First-principles data

| Crystal | Symmetry | System | Method | Remark | Result |
|---|---|---|---|---|---|
| IrInO4 | I41md | on the lattice of IrAlO4 | DFT (r2SCAN) | - | near-Fermi-level density of states (DOS, window half-width ≈ 0.4 eV) 0.421 states/eV per atom |
| NiSbAs | P2_1/c | - | EV93 | - | near-Fermi-level density of states (DOS, window half-width ≈ 0.4 eV) 0.398 states/eV per atom |
| ordered HfGeSe0.25S0.75 | I4mm | - | DFT (LDA) | doubtful | near-Fermi-level density of states (DOS, window half-width ≈ 0.4 eV) 0.122 states/eV per atom |
| Zr4Ti4SiGe3 | I4mm | - | MS1 | - | near-Fermi-level density of states (DOS, window half-width ≈ 0.4 eV) 0.794 states/eV per atom |
| Nb2V2Au3 | P3m1 | - | WC | not the ground state | near-Fermi-level density of states (DOS, window half-width ≈ 0.4 eV) 1.117 states/eV per atom; spin polarization near E_F 6.66 %; maximum local spin moment 1.674 Bohr magnetons |
| In8SnPb | C2/m | - | SG4 | - | near-Fermi-level density of states (DOS, window half-width ≈ 0.4 eV) 0.459 states/eV per atom; alloy formation enthalpy from the C2/m parent compounds In4Sn and In4Pb 1.092 meV per atom |
| HfSnPt3Se10 | P3m1 | at 1.5 GPa | HISS | - | near-Fermi-level density of states (DOS, window half-width ≈ 0.4 eV) 0.061 states/eV per atom |
| HfTi2Ir9 | P-3m1 | - | hybrid DFT (HSE06) | - | near-Fermi-level density of states (DOS, window half-width ≈ 0.4 eV) 0.522 states/eV per atom |
| Zr2TiV3O2 | Imm2 | - | DFT-PBEsol | - | near-Fermi-level density of states (DOS, window half-width ≈ 0.4 eV) 0.937 states/eV per atom; Γ-point frequency of the computational cell's topmost phonon branch 536.4 1/cm |
| V2MoCr | Immm | - | hybrid DFT (HSE06) | - | near-Fermi-level density of states (DOS, window half-width ≈ 0.4 eV) 0.726 states/eV per atom |
| NbCo5 | Cmmm | - | DFT-PBEsol | - | near-Fermi-level density of states (DOS, window half-width ≈ 0.4 eV) 1.154 states/eV per atom; spin polarization near E_F -32.35 %; Γ-point frequency of the computational cell's topmost phonon branch 280.2 1/cm; maximum local spin moment 1.243 Bohr magnetons |
| ordered Ta3Te0.5S1.5 | Amm2 | - | r²SCAN+D3(BJ) | - | near-Fermi-level density of states (DOS, window half-width ≈ 0.4 eV) 0.531 states/eV per atom; Γ-point frequency of the computational cell's topmost phonon branch 310.9 1/cm |
| bcc Li | - | - | DFT-PBEsol | - | near-Fermi-level density of states (DOS, window half-width ≈ 0.4 eV) 0.486 states/eV per atom |
| Y3Au2Zn | P4/mmm | - | r²SCAN+SOC | - | near-Fermi-level density of states (DOS, window half-width ≈ 0.4 eV) 0.609 states/eV per atom |
| Ti3Al3Si2C4 | P-3m1 | - | hybrid DFT (HSE06) | - | near-Fermi-level density of states (DOS, window half-width ≈ 0.4 eV) 0.186 states/eV per atom; G_Hill 59.35 GPa; Hill-averaged Young's modulus 159.6 GPa; C11 360.7 GPa; C12 97.67 GPa; C13 69.63 GPa |
| ZrMoN2 | P312 | - | TPSS | - | near-Fermi-level density of states (DOS, window half-width ≈ 0.4 eV) 0.320 states/eV per atom |
| HfRh3 | R-3m | - | DFT-PBEsol | - | near-Fermi-level density of states (DOS, window half-width ≈ 0.4 eV) 0.913 states/eV per atom; Γ-point frequency of the computational cell's topmost phonon branch 233.7 1/cm |
| Ti2Mg | C2/m | - | hybrid DFT (HSE06) | doubtful: the average over energy may be far from the value at the Fermi level itself, and can even change the other way | near-Fermi-level density of states (DOS, window half-width ≈ 0.4 eV) 0.457 states/eV per atom |
| TaPd3 | R-3m | - | LAK | - | near-Fermi-level density of states (DOS, window half-width ≈ 0.4 eV) 1.288 states/eV per atom |
| Rh2PtAl3 | P4/mmm | - | optB88-vdW | - | near-Fermi-level density of states (DOS, window half-width ≈ 0.4 eV) 0.434 states/eV per atom |
| ScAlB4 | P6/mmm | 2 + 2 superlattice | DFT (LDA) | - | near-Fermi-level density of states (DOS, window half-width ≈ 0.4 eV) 0.195 states/eV per atom |
| TiCo3Al2 | P4/mmm | - | DFT (r2SCAN) | - | near-Fermi-level density of states (DOS, window half-width ≈ 0.4 eV) 0.401 states/eV per atom; spin polarization near E_F 57.38 %; maximum local spin moment 0.781 Bohr magnetons |
| Hf2WPd | Cmmm | - | DFT (r2SCAN) | - | near-Fermi-level density of states (DOS, window half-width ≈ 0.4 eV) 0.659 states/eV per atom; Γ-point frequency of the computational cell's topmost phonon branch 169.0 1/cm |
| Mn3Co | Pm-3m | - | TM | doubtful | near-Fermi-level density of states (DOS, window half-width ≈ 0.4 eV) 1.367 states/eV per atom |